DFT results

Crystal	Symmetry	Case	Functional	Remark	Result
ordered W₀.₅Mo₀.₅Al	P4mm, no. 99	(110) surface, 11.4 Å film	r2SCAN+rVV10	-	DOS near E_F (about ±0.2 eV) 0.423 states/eV per atom
ordered Zr₀.₂Ti₀.₈Fe	P4/mmm, no. 123	(110) surface, 8.4 Å film	PBEsol	-	DOS near E_F (about ±0.2 eV) 1.019 states/eV per atom
PdRuF₆	R3̄, no. 148	substitutional osmium on the ruthenium site (Os_Ru), 1 in 4	r2SCAN-L	doubtful: the cells may be in different spin or electronic states, so their differences needn't come from the stated change	DOS near E_F (about ±0.4 eV) 0.523 states/eV per atom; spin polarization near the Fermi level -29.93 %; total magnetic moment per cell 4.016 Bohr magnetons
Gd6AsO8	P3	middle pair	PBEsol	doubtful: the cells may differ in a second way, such as a distortion that only some of them made, so their differences needn't come from the stated change	pairwise interaction energy ΔE_int (positive = repulsive) -3.843 eV
Cu₂Ni₃Sn₂	Cm, no. 8	(010) surface, 3.9 Å film	HISS	-	E_vac − E_F 4.55 eV
MnNi2S6	C2/m	-	r2SCAN+rVV10	-	mean atomic volume 17.6 Å³ per atom
CaCoNi2Ga4	R-3m	(11-20) surface, 10.0 Å film	HSE06	-	DOS near E_F (about ±0.2 eV) 0.482 states/eV per atom
Sr₂Zn₃Ga₄Ge	P4̄m2, no. 115	neutral germanium-on-zinc antisite defect (Ge_Zn) (4-fold site), 30-atom cell	PBEsol	-	DOS near E_F (about ±0.4 eV) 0.294 states/eV per atom
TiMo2	P-3m1	(10-10) surface, 7.6 Å film	HSE03	-	calculated band gap E_g 0.00 eV
ordered NaIn₀.₅Ga₀.₅Se₂	I4̄, no. 82	-	optB88-vdW	-	calculated direct gap E_g,dir 1.567 eV
Pt₅Al	P4/mmm, no. 123	-	MEAM (force field)	-	c44 80.22 GPa; Poisson's ratio (Hill) 0.386; longitudinal acoustic velocity (polycrystalline average) 4.366 km/s; S-wave velocity of the polycrystalline material 1.883 km/s; Debye temperature from elastic constants 257.9 K
orthorhombic AgCNS	Pnnm	-	PBEsol	-	directionally averaged hole effective mass (harmonic mean) 0.772 m0
RbCl₂F	Cm, no. 8	(010) surface, 4.6 Å film	GAM	doubtful: it includes the strain energy of another functional's geometry	surface energy per unit area 0.12 J/m^2
ordered In₀.₂₅Al₀.₇₅N	P2₁, no. 4	neutral aluminum-on-indium antisite defect (Al_In), 32-atom cell	HSE06	-	mean radial shift ⟨Δr⟩ of the defect's first neighbours (negative if inward) -0.198 Å; maximum host-atom displacement Δr_max 0.206 Å
CaLaCuTe₃	P2₁/m, no. 11	(010) surface, 4.3 Å film	r2SCAN+rVV10	-	VBM depth below vacuum 5.23 eV
Cr₃Ga₄	C2/m, no. 12	substitutional vanadium on the chromium site (next to 5 Cr and 7 Ga), 1 in 18	r2SCAN	-	unit-cell parameter a 9.995 Å; b-axis length 7.818 Å; cell parameter along the c axis 7.757 Å; ⟨d_NN⟩ (dopant site, 12-fold coordination) 2.647 Å; relative change in volume per atom 0.412 %
CaMgAu₂	R3̄m, no. 166	(112̄0) surface, 4.7 Å film	PBEsol	doubtful	E_vac − E_F 2.98 eV
ScAlGe	Cmcm, no. 63	-	r2SCAN+rVV10	-	DOS near E_F (about ±0.2 eV) 0.283 states/eV per atom
SrZn₂Al₆	P4/mmm, no. 123	-	rev-vdW-DF2	doubtful	DOS near E_F (about ±0.4 eV) 0.403 states/eV per atom
Sc3PtZn3Si2	P-62m	(10-10) surface, 5.6 Å film	PBEsol	-	E_vac − E_F 3.56 eV
TaWV₂S₈	P6̄m2, no. 187	substitutional chlorine on the sulfur site (Cl_S) (site 4 of 4), 1 in 24	r2SCAN+D3(BJ)	doubtful: it includes the strain energy of another functional's geometry	substitutional energy 1.16 eV
La₃In₂	Immm, no. 71	(010) surface, 7.4 Å film	HSE06	-	calculated band gap E_g 0.00 eV
Mg₂FeCo₃	R3̄m, no. 166	neutral cobalt-on-iron antisite defect (Co_Fe), 24-atom cell	r2SCAN	-	DOS near E_F (about ±0.4 eV) 0.636 states/eV per atom; spin polarization near the Fermi level -50.30 %; total magnetic moment per cell 28.29 Bohr magnetons; maximum site-projected spin moment 2.851 Bohr magnetons
L12 Mn₃Sb	-	(111) surface, 4.3 Å film	rev-vdW-DF2	doubtful: it includes the strain energy of another functional's geometry	surface energy per unit area 1.19 J/m^2